When AuRb₂F (I4/mcm) is calculated with r²SCAN+rVV10 with independent particles and r²SCAN+rVV10's gap, the electronic permittivity by independent particles is 4.64 and the spread of the onset of absorption between polarisations is 1.74 eV.
We ran an independent-particle absorption spectrum (r²SCAN, shifted to HSE06's gap) on SrCaBeN2 (P4/mmm) and found that its electronic permittivity by independent particles is 4.94, its spread of the onset of absorption between polarisations is 0.25 eV and its computed height of the onset of absorption above the band gap is 0.94 eV.
We ran r²SCAN with independent particles and HSE06's gap on ZnCaK₄Te₄ (I222) and found that its electronic permittivity by independent particles is 4.43, its Abbe number is 9.5, its spread of the onset of absorption between polarisations is 0.06 eV, its limiting solar efficiency of a film 500 nm thick is 3.3 % and its absorption coefficient at 589 nm is 0.00 per μm.
We ran an independent-particle absorption spectrum (r²SCAN, shifted to HSE06's gap) on CuYBaS₃ (Cmcm) and found that its electronic permittivity by independent particles is 5.77, its long-wave birefringence by independent particles is 0.074, its long-wave refractive index by independent particles is 2.40, its spread of the onset of absorption between polarisations is 0.47 eV and its computed height of the onset of absorption above the band gap is 0.64 eV.
We ran r²SCAN with independent particles and HSE06's gap on ZrSr₂TeO₆ (R3̄) and found that its electronic permittivity by independent particles is 5.06, its Abbe number is 10.4, its spread of the onset of absorption between polarisations is 0.04 eV, its limiting solar efficiency of a film 500 nm thick is 5.9 % and its absorption coefficient at 589 nm is 0.00 per μm.
When spinel cadmium indate is calculated with an independent-particle absorption spectrum (r²SCAN, shifted to HSE06's gap), the electronic permittivity by independent particles is 3.98, the long-wave birefringence by independent particles is 0.000, the long-wave refractive index by independent particles is 1.99, the spread of the onset of absorption between polarisations is 0.00 eV and the computed height of the onset of absorption above the band gap is 0.41 eV.
When Cu₃CsS₂ (P3̄m1) is calculated with an independent-particle absorption spectrum (r²SCAN, shifted to HSE06's gap), the electronic permittivity by independent particles is 4.63, the long-wave birefringence by independent particles is 0.242, the long-wave refractive index by independent particles is 2.15, the Abbe number is 6.6, the spread of the onset of absorption between polarisations is 0.89 eV and the computed height of the onset of absorption above the band gap is 0.20 eV.
When GaCsO₂ (I4̄2d) (gap: HSE06, wavelength: 589, thickness: 500) is calculated with r²SCAN with independent particles and HSE06's gap, the electronic permittivity by independent particles is 3.17.
When Zn₃Te₄ (C2) is calculated with r²SCAN+rVV10 with independent particles and r²SCAN+rVV10's gap, the electronic permittivity by independent particles is 9.75 and the spread of the onset of absorption between polarisations is 0.10 eV.
We ran r²SCAN with independent particles and HSE06's gap on MgBa₃Te₂F₄ (I4̄m2) and found that its electronic permittivity by independent particles is 4.07, its Abbe number is 15.0, its spread of the onset of absorption between polarisations is 0.16 eV and its absorption coefficient at 589 nm is 0.00 per μm.
When K₂PoI₆ (Fm3̄m) is calculated with r²SCAN+rVV10 with independent particles and r²SCAN+rVV10's gap, the electronic permittivity by independent particles is 6.15 and the spread of the onset of absorption between polarisations is 0.00 eV.
When Ca2SnSe4 (Cmmm) is calculated with r²SCAN+rVV10 with independent particles and HSE06's gap, the electronic permittivity by independent particles is 6.28, the spread of the onset of absorption between polarisations is 0.20 eV, the limiting solar efficiency of a film 500 nm thick is 27.3 % and the absorption coefficient at 589 nm is 4.16 per μm.